Computed values

Within RPBE, the F interstitial at the Al-terminated θ-CuAl2(001)–Ta-terminated WC-type TaN(0001) coincidence interphase boundary (one solute per 1.08 nm² of interface, lattice-matched at 3:15 surface cells with a 15° twist, mismatch strain of 0.1% and -3.7% taken up by TaN) (remark: the same calculation in r2SCAN missed its lab check; an idealized interface, with no sites tried inside the TaN; the conductor would break within itself first; the fracture surfaces are metastable) is found to have an effect of solute on work of separation, per solute atom, Rice-Wang (positive = cohesion-enhancing, negative = embrittling), CuAl2-side fracture surface carrying the solute of -1.04 eV. Within r²SCAN, Ar at the Σ7 (321)/[-111] symmetric tilt GB in bcc Mo (solute coverage of one atom per 0.93 nm²) (remark: only its sign was checked against measurements) is found to have a free-surface minus interface segregation energy per solute atom (Rice-Wang, negative = embrittling), with the solute at its as-cleaved surface site of -4.72 eV and a change in the Griffith work of interfacial separation due to the solute (solute left at the site where cleavage finds it) of -0.81 J/m². F at the Σ17 (530)[001] STGB in bcc W (solute coverage of one atom per 0.88 nm²) was studied in GGA-PBEsol (remark: only its sign in r2SCAN was checked against measurements; a lower, rearranged form isn't counted), where its free-surface minus interface segregation energy per solute atom (Rice-Wang, negative = embrittling), with the solute at its as-cleaved surface site equals -3.09 eV. the Cu(111)/double-layer graphene coincidence interface containing P (a single solute atom per 0.66 nm², 12:13 in-plane cell ratio, misoriented by 16.1°, graphene strained -1.5%/-1.5%) was studied in rev-vdW-DF2 (remark: the same calculation in r2SCAN missed its lab check; an idealized interface, with no sites tried inside the graphene), where its per-solute change in Griffith work of fracture with the solute retained on the graphene surface (Rice-Wang theory, negative if embrittling) equals 4.24 eV.